Computed values

hydrogen-decorated oxygen vacancy close to the a-Al2O3/bixbyite-In2O3(001) interface, 5.2 Å into the a-Al2O3 from interface 1 / r²SCAN (remark: one site in one model; the defect moves or rebonds away from this site; a lower structure may be missing; the passivant doesn't stay bonded at the defect; includes a wider rearrangement of the stack; not checked against measurements) / binding energy (positive if bound) relative to interstitial H 4.9 Å into the amorphous Al2O3 (Fermi level at the VBM of bixbyite In2O3): 0.59 eV / binding energy (positive if bound) relative to interstitial H 4.9 Å into the amorphous Al2O3 (Fermi level at the CBM of bixbyite In2O3): 0.59 eV